Calculated properties

compound  theory  remark  result
the Li-rich antiphase boundary on (1 0 1) with displacement vector 1/2[1 -1 0] in L12 Al3Li  r2SCAN  -  excess volume per area (against the perfect crystal with as many atoms) 0.00 Å; minimum Li-Li distance 2.84 Å; minimum Li–Al separation 2.78 Å; minimum Al-Al distance 2.80 Å
the asymmetric 22.6° grain boundary (13 -11 3)/(7 13 -9) (Σ13) in fluorite CoSi2  r2SCAN  -  excess volume per unit area 0.08 Å; minimum Si-Si distance 2.36 Å; minimum Si–Co separation 2.14 Å; minimum Co-Co distance 2.57 Å
asymmetric 90° grain boundary (0 0 -1)/(2 -1 0) in D022 Al3Ti  r2SCAN  -  excess volume per unit area 0.12 Å; minimum Al-Al distance 2.44 Å; minimum Al–Ti separation 2.60 Å; minimum Ti-Ti distance 2.94 Å
the a fault with a vector of about [0.6 -0.7 0.5], which began as the Ir-rich antiphase boundary on (2 1 0) with displacement vector 1/2[1 -1 1] in CsCl-type IrAl  r2SCAN  it slid to another displacement vector as it relaxed  excess volume per area (against the perfect crystal with as many atoms) 0.32 Å; minimum Al-Al distance 2.75 Å; minimum Al–Ir separation 2.53 Å; minimum Ir-Ir distance 2.83 Å
asymmetric 52.2° grain boundary (3 -4 0)/(2 -11 10) (Σ75) in CsCl-type OsAl  r2SCAN  -  excess volume per unit area 0.38 Å; minimum Al-Al distance 2.48 Å; minimum Al–Os separation 2.41 Å; minimum Os-Os distance 2.41 Å
asymmetric 45.0° grain boundary (4 -4 1)/(-1 -14 10) (Σ99) in fcc Ir  r2SCAN  -  excess volume per unit area 0.38 Å; minimum Ir-Ir distance 2.47 Å
the complex stacking fault on (1 1 1) with displacement vector 1/6[1 1 -2] in L12 Al3Lu  r2SCAN  -  excess volume per unit area 0.23 Å; minimum Al-Al distance 2.84 Å; minimum Al–Lu separation 2.89 Å; minimum Lu-Lu distance 3.23 Å
asymmetric 33.6° grain boundary (-2 -13 5)/(-3 -3 2) (Σ33) in CsCl-type RuAl  r2SCAN  -  excess volume per unit area 0.28 Å; minimum Al-Al distance 2.53 Å; minimum Al–Ru separation 2.38 Å; minimum Ru-Ru distance 2.37 Å
78° asymmetrical ($\bar{7}$ $\bar{4}$ 5)//($\bar{8}$ $\bar{1}$ $\bar{5}$) grain boundary of CuAl$_2$ (θ phase)  r2SCAN  -  excess volume per unit area 0.01 Å; minimum Al-Al distance 2.58 Å; minimum Al–Cu separation 2.37 Å; minimum Cu-Cu distance 2.39 Å
asymmetric (0 0 1)/($\bar{7}$ 7 2) boundary in a 78.6° [110] tilt bicrystal of CsCl-type NiAl  r2SCAN  -  excess volume per unit area 0.33 Å; minimum Al-Al distance 2.52 Å; minimum Al–Ni separation 2.26 Å; minimum Ni-Ni distance 2.34 Å
asymmetric 61.9° grain boundary (1 -5 5)/(-7 -1 1) (Σ17) in fluorite AuAl2  r2SCAN  -  excess volume per unit area 0.09 Å; minimum Al-Al distance 2.70 Å; minimum Al–Au separation 2.52 Å; minimum Au-Au distance 2.81 Å
extrinsic stacking fault on (1 1 1) with displacement vector 1/6[1 1 -2] on each of two planes in fcc Cu  r2SCAN  -  excess volume per unit area 0.01 Å; minimum Cu-Cu distance 2.53 Å
asymmetric 71° grain boundary (0 0 1)/(-2 0 1) in δ-Ni2Si  r2SCAN  -  excess volume per unit area 0.16 Å; minimum Si-Si distance 3.01 Å; minimum Si–Ni separation 2.16 Å; minimum Ni-Ni distance 2.43 Å
the asymmetric 66° grain boundary (3 -2 5)/(-4 -1 5) in MnP-type NiSi  r2SCAN  a lower structure may exist; may depend on the cell's size  excess volume per unit area 0.16 Å; minimum Si-Si distance 2.38 Å; minimum Si–Ni separation 2.20 Å; minimum Ni-Ni distance 2.50 Å
asymmetric 48.6° grain boundary (2 -5 0)/(-14 -1 8) (Σ87) in fcc Rh  r2SCAN  -  excess volume per unit area 0.35 Å; minimum Rh-Rh distance 2.36 Å